derived from r2SCAN and from AFQMC on cohesion (with the RPA's size correction) gives calcite-type ScBO₃ in R3̄c, #167 a volumetric cohesive energy from auxiliary-field quantum Monte Carlo of 0.696 eV/Å³.

derived from r2SCAN and from AFQMC on cohesion (with the RPA's size correction) gives Be₃WN₄ in P6₃mc, #186 a volumetric cohesive energy from auxiliary-field quantum Monte Carlo of 0.649 eV/Å³.